First-principles data

hydroxyl-terminated monoclinic HfO2(-111) with 2.3 terminal and 2.3 bridged OH per nm², band of the symmetric Si-Cl stretch of Cl bonded to Si (mixed with the Hf-O stretch of O bonded to Hf and Si; Si-Si stretch of Si bonded to three Cl and Si; the higher in wavenumber of 2 such; one mode per cell) at the reacting site after the step O-H* + Si2Cl6 → O-Si(SiCl3)Cl2* + HCl (SiCl3 = trichlorosilyl), A_cell = 1.3 nm² by r²SCAN+rVV10 (remark: not checked against measurements; the product may have lower forms) → surface-normal component of the infrared intensity per cell 96 km/mol
La2O3(0001) (hexagonal, hydroxylated, 10.0 OH/nm²), surface O atom (bonded to 2 H and 2 La; donating an H bond to F, donating an H bond to O; 0.1 Å above the adsorbate-free surface's top heavy atom) beside reacted HF (split into F (on La) and H (on O)), surface coverage 0.83 nm⁻² by r²SCAN on r²SCAN+rVV10 geometries (remark: one of several forms of this termination; the surface is metastable, as it has a lower form; other products may be lower; a little less sure, as it converged slowly) → Q_Bader of O (final state, incl. core-hole charge) -0.87 e
gallium aluminum phosphide (Ga3AlP4) in P-43m, Be substituting for Al, chemically ordered alloy, elemental reservoirs (Δμ_i = 0 for all species) by HSE06 (remark: not checked against measurements) → midgap formation energy 0.72 eV, stable charge state q at midgap E_F -1 e, E_form at the VBM (q = -1) 1.86 eV
short-circuited capacitor of tetragonal P4mm PbZr0.5Ti0.5O3(001) with Ni-terminated NiAl(001) electrodes, 17 cation planes thick, ending in PbO, ordered alloy, CsCl-type NiAl strained to fit the film, abrupt single-domain model by PBEsol on r²SCAN+rVV10 geometries (remark: the same calculation in HSE06 missed its lab check) → electron Schottky barrier height with polarization pointing away from the interface 1.27 eV, Φ_n (P pointing toward the interface) 0.59 eV, E_F − E_V at the interface that the polarisation points away from 1.13 eV, hole SBH at the interface on the head side of the polarization vector 1.81 eV
amorphous In-Ga-Zn oxide (In:Ga:Zn = 1:3:6), Ga atom (bonded to 4 O; 3.67 Å from the defect) at an O vacancy (charge 0; the missing O was bonded to 2 Ga and 2 Zn; nearest metals Ga at 1.5 Å, Zn at 1.6 Å, Zn at 2.3 Å, Ga at 2.7 Å and Ga at 3.5 Å) by HSE06 on r²SCAN geometries (remark: such values missed their lab check; a learned potential made the glass; the sign means little, as η is near 1) → ⁷¹Ga quadrupolar coupling constant C_Q -17.4 MHz
Pd2Si in P-62m, Al migration by the interstitial mechanism by r²SCAN → aluminum Bader net charge in the minimum-energy state 1.86 e, Al magnetic moment in the lowest-energy configuration 0 Bohr magnetons, defect-induced volume change upon relaxation, lowest-energy state 16.3 Å³, nearest aluminum-palladium separation in the lowest-energy state 2.42 angstrom, nearest aluminum-silicon separation in the lowest-energy state 2.74 angstrom
β-Si3N4(0001) with 6.0 NH2 and 6.0 NH per nm², Zr atom (in C6H18N3Zr; bonded to 3 N, and to 2 N of the surface) of the adsorbed product of the step N-Zr(NEtMe)3* + NH3 → N-Zr(NH2)(NEtMe)2* + HNEtMe (earlier: Zr(NEtMe)4 binds at N-H and loses NEtMe as HNEtMe), coverage 0.67 per nm² by r²SCAN ΔSCF on r²SCAN+rVV10 geometries (remark: its lab check passed, but had no case like this; its calibration, in a metal, may not carry over; the product may have lower forms; less sure for a transition metal in a compound) → Zr 3d5/2 core ionization energy (relative to the vacuum level of the surface with no adsorbate, calibrated using one experimental peak) 184.19 eV
bare β-Ga2O3(010), Cl atom (bonded to Hf; Cl-Hf 2.31 Å) of intact adsorbed HfCl4, coverage 0.73 per nm² by HSE06 ΔSCF on r²SCAN+rVV10 geometries (remark: its lab check passed, but had no case like this; the surface is metastable, as it has a lower form; at best metastable, as a reacted form is lower; a bond of the surface opens) → Cl 2p3/2 core ionization energy (relative to the vacuum level of the surface with no adsorbate, calibrated using one experimental peak) 204.56 eV
solid Fe(C5H7O3)3 (C5H7O3 has SMILES COC(=O)C=C(C)[O-]), molecular crystal, space group P-1, 2 formula units per primitive cell, hypothetical packing copied from the Al analogue by r²SCAN+rVV10//rev-vdW-DF2 (remark: the same calculation in rev-vdW-DF2 missed its lab check on differences between like compounds; melting and decomposition are ignored) → common logarithm of the equilibrium vapor pressure in Pa at 25 °C -5.9, common logarithm of the equilibrium vapor pressure in Pa at 100 °C -0.8, common logarithm of the equilibrium vapor pressure in Pa at 150 °C 1.5, common logarithm of the equilibrium vapor pressure in Pa at 200 °C 3.4, T_sub at a vapor pressure of 1 Torr 438 K
Mn grain boundary diffusion along the Σ9 (114)[1-10] symmetric tilt boundary in fcc Cu by r²SCAN (remark: this method missed its lab check; may depend on the cell's width) → Mn interstitial(cy) migration barrier along [1-10] 0.46 eV, Mn interstitial(cy) migration barrier along [22-1] 1.02 eV
intermetallic TiAl in P4/mmm, L1₀, (111)[1-10] shear, other stresses relaxed by RPBE → shear force per unit deformed area at 1.4% shear strain 0.72 GPa, shear force per unit deformed area at 3.5% shear strain 1.72 GPa, shear force per unit deformed area at 7% shear strain 3.21 GPa, shear force per unit deformed area at 10.5% shear strain 4.69 GPa, shear force per unit deformed area at 14% shear strain 5.96 GPa, shear force per unit deformed area at 17.5% shear strain 6.81 GPa
aqueous [Mn(C2H3O2)(H2O)5]²⁺, octahedral, quintet, ligand bound by 1 carboxyl O; ligand, in any protonation state: acetate by B3LYP-D4/C-PCM with 12 explicit outer waters → d_av(Mn–O_carboxyl) 1.904 angstrom, average Mn–OH₂ bond length 2.067 angstrom, number of H-bonds donated by the solute to the outer waters 9, hydrogen-bond number N_HB (donor: outer waters, acceptor: solute) 1
sapphire (Al2O3), C substituting for O adjacent to Y substituting for Al, charge +3, spin 1/2, about C1 symmetry, nucleus: O with 4 Al at 1.84 to 2.00 Å, 2.57 Å from the atom with the most spin by HSE06 → p-projected spin magnetization within the atom's PAW sphere 0.024 electrons
Ir(111) with a (2×2) O adlayer at quarter-monolayer coverage in fcc hollows, band of the skeletal bend at CH bonded to two C and Ru (mixed with the bend of CH bonded to two C and Ru; the 2nd highest in wavenumber of 3 such; one mode per cell) at the reacting site after the step Ru(EtCp)2 → C14H17Ru* + H* (Ru(EtCp)2 dissociates at a C-H bond of an ethyl's CH3), A_cell = 1.0 nm² by PBEsol (remark: not checked against measurements; the product may have lower forms) → surface-normal component of the infrared intensity per cell 0.2 km/mol
Si-N bond-breaking reaction in wet etching of silicon nitride (modeled as a Si(OH)F2-NHSiH3 cluster) by aqueous HF2⁻ with NH4⁺, with 3 extra water molecules treated explicitly, 1 mol L⁻¹ preassembled etchant, via an associative pathway by r²SCAN-D4/SMD//B3LYP-D4 (remark: this method missed its lab check) → Gibbs energy of the third reaction intermediate (adduct) minus the summed Gibbs energies of the individual reactants at 25 °C -22.8 kJ/mol, Gibbs free energy of TS4 (Si–N cleavage and H transfer) relative to the separated reactants at 25 °C -3.5 kJ/mol, relative free energy of the product complex (PC) at 25 °C, with the sum of the isolated reactants set to zero -52.1 kJ/mol
unsupported 5-cation-layer ZrO2 (101) slab cleaved from the tetragonal P42/nmc phase, orientation given for a 3.6 × 3.6 × 5.2 Å bulk cell, each surface with 4 NH in place of 4 O per 45 Å² by r²SCAN+rVV10 (remark: not checked against measurements; sensitive to the arrangement of H) → avg. N bond length (N CN = 4, lower-E_vac side) 2.13 angstrom, mean Bader charge on N atoms coordinated by 4 cations on the lower-vacuum-level face -1.67 e, avg. bond length of NH2 bound to 2 cations (lower-E_vac face) 2.35 angstrom, atoms-in-molecules (AIM) charge averaged over NH2 species bonded to 2 cations on the face with the lower-lying vacuum level -0.66 e, avg. O bond length (O CN = 3, lower-E_vac side) 2.16 angstrom, mean Bader charge on O atoms coordinated by 3 cations on the lower-vacuum-level face -1.35 e
MoP in P-6m2, O migration by the interstitial mechanism, in the fastest direction, nearly isotropic, under 1 bar of O2, as if the solution stayed dilute and no compound formed by RPBE + harmonic transition-state theory on rescaled r²SCAN geometries and vibrations (remark: not checked against measurements) → log10 P (permeability in atoms/m/s, T = 100 °C) -21.2, log10 P (permeability in atoms/m/s, T = 400 °C) -3.6, log10 P (permeability in atoms/m/s, T = 800 °C) 4.6
the gas-phase abstraction Co(EtCp)2 + OH → Co(cyclo[C(CH2CH2)CHCHCHCH])(EtCp) + H2O by transition-state theory with Eckart tunneling on PW6B95-D3(BJ)//ωB97X-D3(BJ) (remark: not checked against measurements) → log₁₀ of the rate coefficient in cm³ molecule⁻¹ s⁻¹ at 100 °C in the high-pressure limit -11.7, log₁₀ of the rate coefficient in cm³ molecule⁻¹ s⁻¹ at 200 °C in the high-pressure limit -12.0, log₁₀ of the rate coefficient in cm³ molecule⁻¹ s⁻¹ at 300 °C in the high-pressure limit -12.1, log₁₀ of the rate coefficient in cm³ molecule⁻¹ s⁻¹ at 400 °C in the high-pressure limit -12.2
elementary step Si2H6_ad → 2 SiH3_ad on Mo(110) with a Br precoverage of 3.6 × 10¹⁴ atoms/cm², lateral cell area: 1.12 nm² by rev-vdW-DF2 (remark: this method missed its lab check on clean surfaces' barriers; the barrier may be far too high, as the path may not begin at the reactant's lowest pose; only an estimate, as no saddle converged) → E_TS − E(gas-phase reactant) -3.40 eV
InF3 surface with (01-12) orientation, ligand transfer F* + Ga(NMe2)3 → NMe2* + GaF(NMe2)2, which hands NMe2 to a top In atom (originally bonded to 6 F), A = 1.17 nm² per surface cell by ωB97M-V//r²SCAN+rVV10 (remark: not checked against measurements) → overall reaction energy for the lowest-energy surface structure found, separated reactants to separated products -0.44 eV
vanadium nitride (V2N) in P-31m, Cr hopping between interstitial positions by r²SCAN (remark: not checked against measurements) → migration energy in the (001) plane 1.21 eV, 3D migration barrier 1.45 eV, highest saddle-point energy along the Cr diffusion path relative to bulk Cr 6.01 eV
nucleophilic cleavage of the Si–O bond of SiF3–OHf(OH)3, a molecular model of hafnium silicate, by the F⁻ ion in water, 3 added explicit waters, c(etchant) = 1 mol/L, along the associative path by ωB97M-V/SMD//B3LYP-D4 (remark: this method missed its lab check; includes the metal's uptake of water; the metal may hold too few waters; forms with a further bridge, which can be much lower, were left out) → Gibbs energy of the third reaction intermediate (adduct) minus the summed Gibbs energies of the individual reactants at 25 °C -66.8 kJ/mol, ΔG‡ of TS4 (Si–O bond scission) measured from the separated reactants at 25 °C -30.4 kJ/mol, relative free energy of the product complex (PC) at 25 °C, with the sum of the isolated reactants set to zero -48.4 kJ/mol
SiH2Cl2 adsorbed on the clean anatase TiO2(001) surface, coverage 0.78 per nm², reacted: split into SiH2Cl (on O and Ti) and Cl (on Ti), 1 Si-Cl bond opened by RPBE-D3//r²SCAN+rVV10 (remark: not checked against measurements; the real surface's reconstruction is left out; the surface is metastable, as it has a lower form; other products may be lower) → energy of reactive adsorption from the gas phase, negative for exothermic adsorption -2.11 eV
polar orthorhombic Hf0.5Zr0.5O2 whose cation sites are 3.12% La and 3.12% Gd, with 1.56% of the O sites vacant to compensate, zero stress, single Hf15Zr15LaGdO63 SQS, homogeneous polarization switching via Pbcm, O ions crossing the cation planes by r²SCAN+rVV10 (remark: 4f levels left out) → volume per cation at the transition state 33.28 Å³, computed band gap (at the transition state) 3.89 eV